formula; space group; case; method; remark; highest-frequency Γ mode without LO–TO splitting [cm⁻¹]
trigonal Ta2NbW3C3; P3m1; -; PBEsol; without LO-TO splitting; 681
trigonal Hf2SnS2Se4; P3m1; -2% [11-20] uniaxial strain; rVV10; without LO-TO splitting; 312
trigonal HgZn2S2Te; P3m1; -; PET-OMat-S (machine-learned potential); without LO-TO splitting; 298
monoclinic MgAg2GeSSe3; Cm; -; PBEsol; without LO-TO splitting; 341